First-principles data

r2SCAN run on monoclinic PtAg2Cu3 (space group #10), on the lattice of NiAg2Cu3 finished: lowest q = 0 optical phonon frequency ν_opt (minus sign if imaginary) = 69.29 cm-1
r2SCAN run on hexagonal MgLi5 (space group #189) finished: E_f = -0.02 eV/atom
r2SCAN run on monoclinic InGa2BSb4 (space group #6), +3% biaxial strain in the (001) plane finished: elastic strain energy = 17.10 meV/atom, mean in-plane stress σ_∥ (positive = tensile) = 3.161 GPa
DD-RSH-CAM run on rhombohedral ordered Ge0.5Si0.5C (space group #160) finished: calculated energy gap = 2.36 eV
PET-OMat-S (machine-learned potential) run on orthorhombic ScIn2AlN4 (space group #38) finished: Hill-averaged shear modulus G_H = 60.00 GPa, modulus of elasticity (Hill average) = 156.7 GPa, ν_H = 0.306, isotropic aggregate V_P = 6.423 km s⁻¹, shear sound speed (polycrystalline) = 3.395 km s⁻¹, Θ_D (elastic) = 466.0 K
HSE06 run on tetragonal CaPt3B (space group #99) (remark: without LO-TO splitting) finished: highest optical phonon frequency at Γ = 604 cm-1
SOGGA11 run on tetragonal SrW2Si2C (space group #123) finished: V/N = 17.0 Å³/atom
PBEsol run on rhombohedral Ga3AlN2As2 (space group #160), on the lattice of Ga3AlN2P2 (remark: without LO-TO splitting) finished: highest optical phonon frequency at Γ = 711 cm-1
PBEsol run on rhombohedral In3Ga2Al2P7 (space group #160) finished: effective mass of electrons = 0.12 m_e
PBEsol+SOC run on trigonal Ta3TiC2Sn2 (space group #156) (remark: doubtful: it includes the strain energy of another functional's geometry) finished: E_f = -0.53 eV/atom
r2SCAN run on orthorhombic HfSeH2 (space group #31) finished: a-axis lattice constant = 3.486 angstrom, b = 5.001 angstrom, lattice constant c = 5.493 angstrom, density = 8.998 g/cc, average nearest-neighbor distance = 2.138 angstrom, shortest H nearest-neighbour distance = 2.007 angstrom
PET-MAD-S 1.6 (machine-learned potential) run on orthorhombic PbSeS (space group #46) (remark: doubtful: the cell and its end members may not have kept one structure) finished: formation energy referenced to the I4/mcm phases of PbSe2 and PbS2 = 18.87 meV/atom
r2SCAN run on tetragonal Ti2W2C3 (space group #139) finished: V/N = 11.5 Å³/atom
HSE06 run on LaBiO2Se (space group P21/m), +3% uniaxial strain along [001], other dimensions held finished: calculated minimum direct band gap = 3.272 eV
LDA run on stannite-type Cu2HgSnTe4, +1.5% biaxial strain in the (001) plane finished: V/N = 28.7 Å³/atom
SCAN run on tetragonal AlBN2 (space group #115), at 4 GPa finished: V/N = 7.9 Å³/atom